[HSE06] AgCdAlTe₃ (Cm, monoclinic), under biaxial strain of +0.8% in the (001) plane: electron effective mass m* = 0.13 m₀
[GLLB-SC] ordered Hf₀.₇₅Zr₀.₂₅S₂ (R3̄m, rhombohedral): electron effective mass m* = 0.53 m₀
[PBEsol] Ca₂Zn₃S₃Te₂ (R3m, rhombohedral): electron effective mass m* = 0.20 m₀
[r2SCAN] orthorhombic Cu₂ZnGeS₄, uniaxially strained by -1.6% along [010]: electron effective mass m* = 0.19 m₀
[PBEsol] ScSeF (C2/m, monoclinic): electron effective mass m* = 0.89 m₀
[HSE06] CSe₂ (Pa3̄, cubic), external pressure of 0.5 GPa: electron effective mass m* = 1.52 m₀
[HSE06] K5AgO2Se (P4/mmm), -1% uniaxial strain along [001]: electron effective mass m* = 0.59 m₀
[LDA] C10H4N2S2 (P-1), +0.5% biaxial strain in the (010) plane: electron effective mass m* = 2.33 m₀
[TASK] K₃AsS₄ (I4̄2m, tetragonal): electron effective mass m* = 2.82 m₀
[v2-sregTM] BaCaHf2O6 (P4/mmm): electron effective mass m* = 0.49 m₀
[HSE06] RbKAgP (P2₁/m, monoclinic): electron effective mass m* = 0.41 m₀
[rev-vdW-DF2] ordered Hf₀.₈Zr₀.₂S₁.₂Se₀.₈ (P3m1, trigonal), external pressure of 0.5 GPa: electron effective mass m* = 0.53 m₀